r2SCAN meta-GGA predicts that a monoclinic As1 Ni5(110) slab (#12) (t_film = 4.1 Å) has a surface energy σ of 1.71 J/m2.

PET-OMat-S (machine-learned potential) predicts that the (010) surface of ScBi2S4Cl (C2/m) (5.9 Å film) has a surface energy σ of 0.68 J/m2.

HSE06 hybrid DFT gives the (11-20) surface of RuNi (P3m1) (3.9 Å film) (remark: doubtful: it includes the strain energy of another functional's geometry) a surface energy σ of 2.07 J/m2.

r2SCAN meta-GGA gives a tetragonal Ge1 La1 Pd2 Sb1(110) slab (#129) (t_film = 6.7 Å) a surface energy σ of 1.15 J/m2.

PET-OMat-S (machine-learned potential) gives a trigonal Au3 Pd1 Sn6(11-20) slab (#156) (t_film = 4.5 Å) a surface energy σ of 0.48 J/m2.

SevenNet-0 (machine-learned potential) gives an orthorhombic ordered GaP0.2As0.6Sb0.2(010) slab (#44) (t_film = 6.1 Å) a surface energy σ of 0.51 J/m2.

HSE06 hybrid DFT gives the (101) surface of Fe4Rh5Zn (P4/mmm) (11.6 Å film) (remark: doubtful: it includes the strain energy of another functional's geometry) a surface energy σ of 2.35 J/m2.

r2SCAN+D3(BJ) predicts that a perovskite bismuth indate(010) slab (#33) (t_film = 5.6 Å) has a surface energy σ of 0.85 J/m2.

r2SCAN+D3(BJ)-ATM gives a rhombohedral ordered In0.2Ga0.8P(11-20) slab (#160) (t_film = 7.8 Å) (remark: doubtful: it includes the strain energy of another functional's geometry) a surface energy σ of 0.92 J/m2.

r2SCAN meta-GGA predicts that a tetragonal In1 Li2 Sb1 Se4(100) slab (#119) (t_film = 5.6 Å) has a surface energy σ of 0.15 J/m2.

r2SCAN+D4 gives a monoclinic Bi2 Mg2 Sr1(110) slab (#12) (t_film = 9.0 Å) a surface energy σ of 0.53 J/m2.

r2SCAN meta-GGA gives a monoclinic Ga1 In5 P6(100) slab (#5) (t_film = 12.3 Å) a surface energy σ of 0.73 J/m2.

PET-OMAD-S+D3(BJ) (machine-learned potential) gives the (001) surface of cubic CaZrF6 (Fm-3m) (8.5 Å film) a surface energy σ of 0.33 J/m2.

DFT (PBEsol) gives an orthorhombic Cu1 O2 Rb1(100) slab (#63) (t_film = 12.1 Å) a surface energy σ of 0.24 J/m2.

PBEsol+SOC predicts that a tetragonal Co2 Sn1 U2(100) slab (#127) (t_film = 3.6 Å) has a surface energy σ of 1.96 J/m2.

r2SCAN meta-GGA gives the (11-20) surface of V2CGe (R3m) (7.4 Å film) (remark: doubtful: the cells may be in different spin or electronic states, so their differences needn't come from the stated change) a surface energy σ of 2.45 J/m2.